Relaxed structures from a DFT study of CoCp2 adsorbed on Ru(0001), with a full layer of H in fcc hollows

They can include metastable forms and reference structures, such as a clean host or a free molecule. Learned potentials proposed many of the starting structures, and made any amorphous part.

A slab (C10CoH26Ru64, net moment 0.3 μB), relaxed in r2SCAN+rVV10 with the first 32 atoms held:
101
Lattice="10.788 0 0 -5.394 9.3427 0 0 0 28" pbc="T T F"
Ru 0 1.557 5
Ru 2.697 1.557 5
Ru 5.394 1.557 5
Ru 8.091 1.557 5
Ru -1.349 3.893 5
Ru 1.349 3.893 5
Ru 4.045 3.893 5
Ru 6.743 3.893 5
Ru -2.697 6.229 5
Ru 0 6.229 5
Ru 2.697 6.229 5
Ru 5.394 6.229 5
Ru -4.045 8.564 5
Ru -1.349 8.564 5
Ru 1.349 8.564 5
Ru 4.045 8.564 5
Ru 1.349 0.779 7.126
Ru 4.045 0.779 7.126
Ru 6.743 0.779 7.126
Ru 9.44 0.779 7.126
Ru 0 3.114 7.126
Ru 2.697 3.114 7.126
Ru 5.394 3.114 7.126
Ru 8.091 3.114 7.126
Ru -1.349 5.45 7.126
Ru 1.349 5.45 7.126
Ru 4.045 5.45 7.126
Ru 6.743 5.45 7.126
Ru -2.697 7.786 7.126
Ru 0 7.786 7.126
Ru 2.697 7.786 7.126
Ru 5.394 7.786 7.126
Ru 0.005 1.555 9.234
Ru 2.702 1.554 9.233
Ru 5.398 1.555 9.233
Ru 8.095 1.554 9.233
Ru -1.344 3.89 9.234
Ru 1.353 3.89 9.234
Ru 4.05 3.888 9.229
Ru 6.747 3.89 9.233
Ru -2.693 6.226 9.233
Ru 0.005 6.226 9.232
Ru 2.701 6.226 9.231
Ru 5.399 6.225 9.232
Ru -4.04 8.562 9.229
Ru -1.344 8.562 9.234
Ru 1.352 8.562 9.229
Ru 4.05 8.563 9.231
Ru 1.357 0.774 11.338
Ru 4.053 0.774 11.338
Ru 6.749 0.774 11.338
Ru 9.448 0.777 11.338
Ru 0.007 3.11 11.338
Ru 2.705 3.108 11.338
Ru 5.401 3.108 11.338
Ru 8.1 3.11 11.338
Ru -1.341 5.446 11.338
Ru 1.353 5.444 11.337
Ru 4.053 5.443 11.33
Ru 6.754 5.444 11.338
Ru -2.689 7.782 11.339
Ru 0.008 7.782 11.338
Ru 2.703 7.782 11.332
Ru 5.404 7.783 11.332
H 4.056 7.003 12.328
H -1.339 2.326 12.38
H 1.364 2.328 12.377
H 4.056 2.335 12.38
H 6.749 2.328 12.377
H -2.689 4.667 12.38
H 0.014 4.669 12.379
H 2.697 4.659 12.363
H 5.413 4.659 12.364
H -4.034 7 12.37
H -1.337 7.005 12.377
H 1.357 7.002 12.368
H -5.384 9.342 12.371
H -2.688 9.335 12.379
H 0.012 9.335 12.379
H 2.707 9.34 12.369
H 3.91 4.482 14.758
C 3.99 5.558 14.793
H 1.86 6.225 14.843
H 6.197 5.898 14.851
C 5.198 6.308 14.857
C 2.909 6.479 14.851
C 4.865 7.694 14.886
C 3.449 7.8 14.891
H 5.566 8.514 14.922
H 2.879 8.716 14.927
Co 4.074 6.708 16.512
H 3.755 4.372 18.043
C 3.9 5.438 18.122
H 6.124 5.65 18.087
C 5.152 6.116 18.138
H 1.813 6.236 18.084
C 2.874 6.424 18.137
C 4.9 7.521 18.208
C 3.493 7.711 18.203
H 5.647 8.298 18.21
H 2.979 8.66 18.204
